Simulation summary

At the r²SCAN level, GdGaAl22Ge6O48 [P1, #1] shows a bulk modulus of 190 GPa.
At the r²SCAN level, a (2 0 -3)-oriented surface of Gd2GaHf3N3 [C2/m, #12] shows a surface formation energy of 1.95 J m-2.
According to r²SCAN, a (1 1 0)-oriented surface of cubic K2Sn2O3 (remark: may be polar) has a surface formation energy of 0.56 J m-2.
At the r²SCAN level, a (1 1 0)-oriented surface of NbMnCo2 [P4/mmm, #123] shows a vacuum work function of 4.51 eV.
According to r²SCAN, MgRhSi [Pnma, #62] has an enthalpy of formation of -0.74 eV/atom.
According to r²SCAN, LiTi2Ta6Nb10C15S6 [P31m, #157] has a mass density of 8.05 g cm⁻³, an energy relative to competing phases of 45 meV per atom, an energy of cohesion of 7.24 eV/atom and a DOS at EF of 0.22 per eV per atom.
According to r²SCAN, HoMg2 [P63/mmc] (remark: 4f moments left out) has a net spin moment of 0.00 μ_B/atom.
According to r²SCAN, a neutral O vacancy in LuIn(BO3)2 [R-3, #148] has a change in net magnetic moment per vacancy of 0.00 Bohr magnetons.
At the r2SCAN+rVV10 level, GeSe [Cmcm, #63] shows a mass density of 5.54 g cm⁻³, an energy relative to competing phases of 79 meV per atom and an energy of cohesion of 3.54 eV/atom. Measurements on GeSe (Pnma) find a cohesive energy of 642 kJ/mol (heats of formation). Measurements on GeSe (orthorhombic, Pnma) find a density of 5.529 g/cm³.
According to r²SCAN, a (3 3 1)-oriented surface of AcAl2 [Fd-3m, #227] has a surface formation energy of 0.94 J m-2.
At the r²SCAN level, AgBiO2 [R-3m, #166] shows an enthalpy of formation of -0.76 eV/atom.
According to r2SCAN+rVV10, ordered Sr0.5Ca0.5Te0.5Se0.5 [P4/nmm, #129] has a bulk modulus of 44 GPa.
According to r2SCAN+rVV10, Tl15Sr16AuBr32Cl16 [P1] has an enthalpy of formation of -1.92 eV/atom.
According to r²SCAN, Re3TcC2 [P63/mmc, #194] has a modulus of rigidity of 268 GPa and an elastic modulus (E) of 660 GPa.
According to DD-r2SCANH with spin-orbit coupling, calcite-type InBO3 [R-3c, #167] has a calculated band gap of 6.28 eV. In the lab, InBO3 (R-3c) shows a band gap of 5.3 eV (calcite type, powder).
According to r2SCAN+rVV10, the (11-23) surface of HgIn4As4Se [R3m] has a surface formation energy of 0.68 J m-2.
At the r²SCAN level, a (0 1 0)-oriented surface of HfZrTiSi4SbSe [Cmcm, #63] shows a surface formation energy of 0.16 J m-2.
According to r²SCAN, a (2 1 1)-oriented surface of Dy2Hf2O7 pyrochlore has a surface formation energy of 1.88 J m-2.
According to HSE06, La2Sn2O7 [Fd-3m, #227] has a calculated minimum direct energy gap of 4.48 eV and a calculated SOC-corrected band gap of 4.46 eV. Experimentally, it has a band gap of 4.3 eV (pyrochlore) and an optical gap of 3.93 eV (cubic, hydrothermal powder, 13 nm crystallites, from absorption edge, UV-vis diffuse reflectance).
At the r²SCAN level, the (010) surface of Mn3B [Cmcm] (slab: large) shows an Ead of C using r²SCAN of 1.32 eV, an Ead of O using r²SCAN of -1.32 eV and a difference in adsorption energies (C minus O) at the r²SCAN level of 2.64 eV.
At the r2SCAN+rVV10 level, Tm2MgCS2 [P-3m1, #164] (remark: 4f moments left out) shows a net spin moment of 0.00 μ_B/atom.
According to DD-RSH-CAM with spin-orbit coupling, CaMgInSiAs [P3m1, #156] has a calculated DD-RSH-CAM Eg(min. direct) − Eg(fundamental) of 0.32 eV.
At the r²SCAN level, a (1 1 0)-oriented surface of Bi2O2(SO4) [C2/c, #15] shows a surface formation energy of 0.45 J m-2.
At the r²SCAN level, the (010) surface of B37N35 [Cm] shows a surface formation energy of 6.11 J m-2.
At the r²SCAN level, a H interstitial defect in ReGaSi [P4/nmm, #129] shows an interstitial hydrogen binding energy of -1.55 eV, a volume change on inserting one H atom of 3.3 Å^3 and a ΔM_tot of the cell on adding one H atom of 0.00 Bohr magnetons.
At the r2SCAN+rVV10 level, BaTi3Sb4 [Fmmm, #69] shows a calculated band gap of 0.00 eV.
According to r²SCAN, Hf3AlC [Pm-3m] has an enthalpy of formation of -0.54 eV/atom.
At the HSE06 level, MgPo [F-43m, #216] shows a calculated minimum direct energy gap of 1.88 eV and a calculated SOC-corrected band gap of 1.07 eV.
According to HSE06+D3, Ge3Se5F2 [P21, #4] has a net spin moment of 0.00 μ_B/atom.
According to r²SCAN, HfTi5Bi2 [P4/mmm] has a mean atomic volume of 19.6 Å³/atom.
At the derived from HSE06, and from the study of self-trapping (r2SCAN, with the carrier's self-interaction removed), with any spin-orbit correction level, Bi2MoO6 [Pca21, #29] shows a calculated band gap (including any spin-orbit correction) minus the self-trapped hole level depth of 2.29 eV.
According to r2SCANh, Li4Be3V3O12Cl [P-43n, #218] has a calculated minimum direct energy gap of 5.07 eV, a mass density of 2.54 g cm⁻³ and an energy relative to competing phases of -15 meV per atom.